rhombohedral MgSO$_{3}$·6H$_{2}$O in R3 by r2SCAN+rVV10 -> rms displacement of O along c at 298 K 0.180 Å, u$_{rms}$ of O perpendicular to c at 298 K 0.142 Å
alpha-Pb3V2O8 in C2 by r²SCAN -> square root of the a-axis mean-square displacement of Pb at 298 K 0.123 Å, √⟨u_b²⟩ of Pb at 298 K 0.131 Å, rms displacement of Pb along c at 298 K 0.133 Å, square root of the a-axis mean-square displacement of V at 298 K 0.088 Å, √⟨u_b²⟩ of V at 298 K 0.102 Å, rms displacement of V along c at 298 K 0.093 Å
monoclinic Sb$_{2}$OSe$_{2}$ in C2/m by r2SCAN+rVV10 -> square root of the a-axis mean-square displacement of Se at 298 K 0.111 Å, √⟨u_b²⟩ of Se at 298 K 0.105 Å, rms displacement of Se along c at 298 K 0.113 Å
tetragonal La$_{2}$Pd$_{2}$AsPO$_{2}$ in P4mm by r²SCAN -> rms displacement of La along c at 298 K 0.081 Å, u$_{rms}$ of La perpendicular to c at 298 K 0.075 Å, rms displacement of Pd along c at 298 K 0.115 Å, u$_{rms}$ of Pd perpendicular to c at 298 K 0.092 Å, rms displacement of As along c at 298 K 0.101 Å, u$_{rms}$ of As perpendicular to c at 298 K 0.090 Å
monoclinic KH$_{3}$PO$_{3}$F in P2$_{1}$/c by r²SCAN -> square root of the a-axis mean-square displacement of K at 298 K 0.151 Å, √⟨u_b²⟩ of K at 298 K 0.164 Å, rms displacement of K along c at 298 K 0.167 Å, square root of the a-axis mean-square displacement of H at 298 K 0.195 Å, √⟨u_b²⟩ of H at 298 K 0.216 Å, rms displacement of H along c at 298 K 0.207 Å
orthorhombic RuOF$_{3}$ in P2$_{1}$2$_{1}$2$_{1}$ by r²SCAN -> square root of the a-axis mean-square displacement of Ru at 298 K 0.075 Å, √⟨u_b²⟩ of Ru at 298 K 0.067 Å, rms displacement of Ru along c at 298 K 0.068 Å, square root of the a-axis mean-square displacement of O at 298 K 0.101 Å, √⟨u_b²⟩ of O at 298 K 0.088 Å, rms displacement of O along c at 298 K 0.094 Å
monoclinic Ag$_{2}$HgGeSeS$_{3}$ in Cm by r²SCAN -> square root of the a-axis mean-square displacement of Ge at 298 K 0.106 Å, √⟨u_b²⟩ of Ge at 298 K 0.106 Å, rms displacement of Ge along c at 298 K 0.110 Å, square root of the a-axis mean-square displacement of Se at 298 K 0.122 Å, √⟨u_b²⟩ of Se at 298 K 0.203 Å, rms displacement of Se along c at 298 K 0.140 Å
Ni2ZrSnO6 in R3 by r2SCAN+U -> rms displacement of Ni along c at 298 K 0.068 Å, u$_{rms}$ of Ni perpendicular to c at 298 K 0.065 Å, rms displacement of Zr along c at 298 K 0.059 Å, u$_{rms}$ of Zr perpendicular to c at 298 K 0.060 Å, rms displacement of Sn along c at 298 K 0.057 Å, u$_{rms}$ of Sn perpendicular to c at 298 K 0.055 Å
Ag2ZnSnTeS3 in Cm by r2SCAN+rVV10 -> square root of the a-axis mean-square displacement of S at 298 K 0.135 Å, √⟨u_b²⟩ of S at 298 K 0.128 Å, rms displacement of S along c at 298 K 0.125 Å
monoclinic copper cadmium indium selenide (Cu$_{2}$CdIn$_{2}$Se$_{5}$) in Cm by r2SCAN+rVV10 -> square root of the a-axis mean-square displacement of In at 298 K 0.116 Å, √⟨u_b²⟩ of In at 298 K 0.118 Å, rms displacement of In along c at 298 K 0.122 Å, square root of the a-axis mean-square displacement of Se at 298 K 0.115 Å, √⟨u_b²⟩ of Se at 298 K 0.117 Å, rms displacement of Se along c at 298 K 0.115 Å
Ba2BiMnS5 in Cmc21 by r2SCAN+rVV10 -> square root of the a-axis mean-square displacement of Mn at 298 K 0.092 Å, √⟨u_b²⟩ of Mn at 298 K 0.112 Å, rms displacement of Mn along c at 298 K 0.122 Å, square root of the a-axis mean-square displacement of S at 298 K 0.103 Å, √⟨u_b²⟩ of S at 298 K 0.120 Å, rms displacement of S along c at 298 K 0.121 Å
rhombohedral CdAl$_{4}$As$_{4}$Se in R3m by r²SCAN -> rms displacement of Se along c at 298 K 0.092 Å, u$_{rms}$ of Se perpendicular to c at 298 K 0.120 Å